Crystal & Symmetry & Method & Result \\
\hline
Nb3NiN & Cmcm & r²SCAN & mean atomic volume 13.8 Å³/atom \\
RhSnSb & #14 & r²SCAN & Rh 4d contribution to N(EF) in states per eV per Rh atom 0.60; Sn 5s contribution to N(EF) in states per eV per Sn atom 0.046; Sn 5p contribution to N(EF) in states per eV per Sn atom 0.34; Sb 5s contribution to N(EF) in states per eV per Sb atom 0.024; Sb 5p contribution to N(EF) in states per eV per Sb atom 0.39 \\
Y6Rh2Ag & #71 & r²SCAN & ρλ figure of merit along the worst transport axis 47.4 ×10⁻¹⁶ Ω m²; degree of transport spin polarisation -14 % \\
Sr3Cu4Zn4 & #12 & r²SCAN & reflectivity for light of wavelength 450 nm 64 %; reflectivity for light of wavelength 550 nm 73 %; reflectivity for light of wavelength 633 nm 74 %; reflectivity for light of wavelength 650 nm 74 % \\
BaMg2RhGa & #123 & r²SCAN & Ba 5d contribution to N(EF) in states per eV per Ba atom 0.80; Rh 4d contribution to N(EF) in states per eV per Rh atom 0.30; Ga 4s contribution to N(EF) in states per eV per Ga atom 0.006; Ga 4p contribution to N(EF) in states per eV per Ga atom 0.38 \\
BiAt & C2/m & r2SCAN+rVV10 & avg. Bader vol. (Bi) 34.7 Å3; avg. Bader vol. (At) 49.7 Å3 \\
La3ZnAl3Ge2 & P-62m & r²SCAN & optical dielectric constant (real part, 633 nm) 3.1; imaginary relative permittivity (2nk) at 633 nm 29 \\
BaCa2Pd9 & #166 & r²SCAN & avg. Bader vol. (Ba) 23.1 Å3; avg. Bader vol. (Ca) 13.5 Å3; avg. Bader vol. (Pd) 19.7 Å3 \\